Calculated properties

Q: What does B2GP-PLYP-D3(BJ)//ωB97X-D3(BJ) give for the reaction NbCl$_5$(py)(g) + e⁻ → NbCl$_4$(py)(g) + Cl⁻(g) (py: pyridine) (remark: not checked against measurements)?
A: The reaction threshold energy from thermochemistry at 0 K is -0.41 eV.

Task: estimate the CCSD(T)//ωB97X-D3(BJ) result for the gas-phase dissociative ionization e⁻ + VCl3(NMe2) → VCl2(NMe2)⁺ + Cl + 2 e⁻ (remark: not checked against measurements; some of this molecule's thresholds have a large triples correction; spin-contaminated).
Answer: reaction threshold energy from thermochemistry at 0 K 11.48 eV

Q: What does CCSD(T)//ωB97X-D3(BJ) give for the gas-phase dissociative electron attachment e⁻ + GaMe2(tBu) → GaMe2 + tBu⁻ (remark: not checked against measurements)?
A: The reaction threshold energy from thermochemistry at 0 K is 2.87 eV.

Q: What does ωB97M-V//ωB97X-D3(BJ) give for the gas-phase ion-pair formation e⁻ + CoCp(C2Me2)(CO) → CoCp(CO)⁻ + MeC≡CMe⁺ + e⁻ (C2Me2: 2-butyne) (remark: not checked against measurements; the double hybrid and the other functionals disagree; spin-contaminated)?
A: The reaction threshold energy from thermochemistry at 0 K is 9.11 eV.

Task: estimate the B2GP-PLYP-D3(BJ)//ωB97X-D3(BJ) result for the gas-phase dissociative ionization e⁻ + Mn(EtCp)(OH) → Mn(OH) + EtCp⁺ + 2 e⁻ (remark: not checked against measurements; a ground state's spin is unsure).
Answer: reaction threshold energy from thermochemistry at 0 K 11.04 eV

Task: estimate the CCSD(T)//ωB97X-D3(BJ) result for the gas-phase dissociative ionization e⁻ + Htriaz → (CH3)2CHNNNH + iPr⁺ + 2 e⁻ (parent molecule: 1,3-diisopropyltriazene).
Answer: reaction threshold energy from thermochemistry at 0 K 10.75 eV

Task: estimate the CCSD(T)//ωB97X-D3(BJ) result for the gas-phase dissociative ionization e⁻ + BCl3(PMe3) → BCl2(PMe3)⁺ + Cl + 2 e⁻ (remark: not checked against measurements).
Answer: reaction threshold energy from thermochemistry at 0 K 10.02 eV

Q: What does r²SCAN-D4//ωB97X-D3(BJ) give for the gas-phase dissociative electron attachment e⁻ + TeH(OtBu) → Te(OtBu) + H⁻ (remark: not checked against measurements)?
A: The reaction threshold energy from thermochemistry at 0 K is 1.85 eV.

Q: What does r²SCAN-D4//ωB97X-D3(BJ) give for the gas-phase dissociative ionization e⁻ + Ge(Me-amd)2 → Ge(Me-amd) + Me-amd⁺ (rearranged) + 2 e⁻ (Me-amd: N,N'-dimethylacetamidinato) (remark: not checked against measurements)?
A: The reaction threshold energy from thermochemistry at 0 K is 11.10 eV.

Q: What does CCSD(T)//ωB97X-D3(BJ) give for the gas-phase dissociative electron attachment e⁻ + SbMe2(NEt2) → SbMe(NEt2)⁻ + CH3 (remark: not checked against measurements)?
A: The reaction threshold energy from thermochemistry at 0 K is 1.41 eV.

Q: What does r²SCAN-D4//ωB97X-D3(BJ) give for the gas-phase dissociative ionization WCl$_5$(py) + e⁻ → WCl$_5$⁺ + C5H5N + 2 e⁻ (py: pyridine) (remark: not checked against measurements)?
A: The reaction threshold energy from thermochemistry at 0 K is 9.61 eV.

Q: What does B2GP-PLYP-D3(BJ)//ωB97X-D3(BJ) give for the gas-phase DEA channel Co(SiH$_3$)(CO)$_4$ + e⁻ → Co(SiH$_3$)(CO)$_3$⁻ (rearranged) + CO (remark: not checked against measurements; the double hybrid and the other functionals disagree; spin-contaminated)?
A: The reaction threshold energy from thermochemistry at 0 K is 1.43 eV.